LDA predicts that Ruddlesden-Popper Ba₂ZrO₄ (+3% [001]/[100] shear strain) (remark: doubtful) has a harmonic average of the effective mass of holes over crystal directions of 1.460 m0.

PBEsol predicts that monoclinic CuAg₂NbS₃Te [Cc, No. 9] has a harmonic average of the effective mass of holes over crystal directions of 0.634 m0 and an energy relative to the Cm ordering with 67% unlike pairs of 11.26 meV atom⁻¹.

r²SCAN+rVV10+SOC gives tetragonal MgHg₂ZnTe₄ [P-4m2, No. 115] (under uniaxial strain of -0.5% in the [001] direction) a harmonic average of the effective mass of holes over crystal directions of 0.112 m0.

GFN1-xTB (tight binding) predicts that orthorhombic B₈P₆SbAs [Amm2, No. 38] has a harmonic average of the effective mass of holes over crystal directions of 0.236 m0.

r2SCAN predicts that monoclinic Ti₄PdPtNi₂Si₄ [Pm, No. 6] has a harmonic average of the effective mass of holes over crystal directions of 1.127 m0.

MS2 predicts that monoclinic W₄S₃Se₅ [Pm, No. 6] (+0.8% biaxial strain parallel to (001)) has a harmonic average of the effective mass of holes over crystal directions of 0.752 m0.

PBEsol predicts that trigonal Zn₄S₂SeTe [P3m1, No. 156] (under uniaxial strain of -1% in the [0001] direction) has a harmonic average of the effective mass of holes over crystal directions of 0.280 m0, a strain energy Es of 0.881 meV atom⁻¹ and a tension-positive uniaxial stress of -1.097 GPa.

PBEsol predicts that MgSc2SiS6 [R-3] has a harmonic average of the effective mass of holes over crystal directions of 0.392 m0, a Hill shear modulus of 32.77 GPa, an isotropic Young's modulus in the Voigt–Reuss–Hill (VRH) scheme of 84.50 GPa, a c11 of 105.1 GPa and a c12 of 40.47 GPa.

PBEsol predicts that Ba3Pb5O8 [I4mm] (remark: doubtful) has a harmonic average of the effective mass of holes over crystal directions of 1.927 m0.

PBEsol+D3 gives monoclinic Sr₂SnS₃ [C2/m, No. 12] a harmonic average of the effective mass of holes over crystal directions of 0.754 m0.

HSE12s predicts that monoclinic Sr₂SOCl₂ [C2, No. 5] (remark: doubtful) has a harmonic average of the effective mass of holes over crystal directions of 2.230 m0.

r2SCAN gives CaAgTeF [P4/nmm] (+0.5% uniaxial strain along [001]) (remark: doubtful) a harmonic average of the effective mass of holes over crystal directions of 0.499 m0.

TM predicts that C10H18 [P21/c] (at 0.5 GPa) (remark: doubtful) has a harmonic average of the effective mass of holes over crystal directions of 2.705 m0.

r²SCAN+rVV10 predicts that monoclinic C₇H₃F₂As [P2₁/m, No. 11] has a harmonic average of the effective mass of holes over crystal directions of 3.133 m0.

r2SCAN predicts that Li4YSc3Te8 [C2/m] has a harmonic average of the effective mass of holes over crystal directions of 0.273 m0.

r²SCAN+D3(BJ) gives tetragonal C₅H₁₂O₄ [I-4, No. 82] (at p = 8 GPa) a harmonic average of the effective mass of holes over crystal directions of 1.847 m0.

LAK predicts that hexagonal La₂O₃ [P-3m1, No. 164] (under uniaxial strain of -1% in the [11-20] direction) (remark: doubtful) has a harmonic average of the effective mass of holes over crystal directions of 1.747 m0.

HSE06 predicts that rhombohedral CdH₁₂TeO₉ [R3, No. 146] (at p = 3 GPa) (remark: doubtful) has a harmonic average of the effective mass of holes over crystal directions of 4.786 m0.

rVV10 predicts that monoclinic AsOF [Cc, No. 9] has a harmonic average of the effective mass of holes over crystal directions of 1.509 m0.

r2SCAN gives wolframite NiWO₄ (+4.5% [010] uniaxial strain, lateral dimensions fixed) (remark: doubtful) a harmonic average of the effective mass of holes over crystal directions of 2.279 m0.

r²SCAN+rVV10 gives triclinic C₁₁H₂₄Cl₆Al₂Te₂ [P-1, No. 2] a harmonic average of the effective mass of holes over crystal directions of 8.222 m0.

r2SCAN gives CsSnI₂Br perovskite [P4/mmm, No. 123] a harmonic average of the effective mass of holes over crystal directions of 0.048 m0.

HSE06 gives trigonal CsHgAlF₆ [P312, No. 149] (remark: doubtful: two programs disagree under PBEsol) a harmonic average of the effective mass of holes over crystal directions of 6.451 m0.

PBEsol predicts that orthorhombic InGaSSe [Pmn2₁, No. 31] (+2% biaxial strain parallel to (001)) (remark: doubtful: it relaxed to a cell whose proportions differ from the given one's by over 8%) has a harmonic average of the effective mass of holes over crystal directions of 0.541 m0, a strain energy Es of 3.087 meV atom⁻¹ and a mean in-plane stress σ∥ (positive = tensile) of 1.238 GPa.